* gas-phase oxidative addition CoCp(CO) + H2 → CoH2Cp(CO): ωB97M-V//ωB97X-D3(BJ) (remark: this method missed its lab check on transition metals' reaction enthalpies) enthalpy change from reactants to products at 298 K -18.3 kJ mol⁻¹, ΔrG(100 °C, 1 bar) 33.4 kJ mol⁻¹, ΔrG(200 °C, 1 bar) 47.6 kJ mol⁻¹, ΔrG(300 °C, 1 bar) 62.0 kJ mol⁻¹, ΔrG(400 °C, 1 bar) 76.4 kJ mol⁻¹
* β-Si3N4(0001) with surface densities of 6.0 nm⁻² OH and 6.0 nm⁻² NH, following replacement of 2.0 nm⁻² OH with Cl, surface area of 1.50 nm² per cell: HSE06//r2SCAN+rVV10 (remark: the starting surface has a lower form) Ev of the slab's upper half relative to E_vac -7.24 eV, LUMO level of the upper half of the slab relative to vacuum -1.14 eV